Within PBEsol, a vanadium-for-manganese substitution in MnCoGe (P6₃/mmc, No. 194) (dopant: V, 16.7%) (remark: doubtful) is found to have a density of states within about 0.4 eV of the Fermi level of 0.854 states/eV per atom, a spin polarisation near the Fermi level of -9.94 %, a net spin moment of the cell of 13.31 μB and a largest spin moment on one atom of 2.506 μB.